{"compound": "bare (0001)-oriented ruthenium surface", "system": "surface Ru atom (bonded to 9 Ru, and to S of the adsorbate; level with the adsorbate-free surface's top heavy atom; one of 2 alike) beside reacted MeSH (split into CH3S (on Ru) and H (on Ru)), coverage 0.99 per nm²", "method": "PBEsol ΔSCF on r²SCAN+rVV10 geometries", "remark": "its lab check passed, but had no case like this; other products may be lower", "BE(Ru 3d5/2) relative to the Fermi edge with single-line experimental calibration [eV]": 279.73, "ΔBE(Ru 3d5/2) vs. the substrate peak [eV]": -0.26}
{"compound": "RuAl(110) (clean surface)", "system": "surface Ru atom (bonded to H, 6 Al and 4 Ru, and to C of the adsorbate; 0.1 Å above the adsorbate-free surface's top heavy atom) beside reacted SiMe3F (split into C2H6FSi (on Ru) and CH3 (on Ru)), coverage 1.00 per nm²", "method": "RPBE ΔSCF on r²SCAN+rVV10 geometries", "remark": "its lab check passed, but had no case like this; its calibration, in a metal, may not carry over; other products may be lower", "BE(Ru 3d5/2) relative to the Fermi edge with single-line experimental calibration [eV]": 278.87}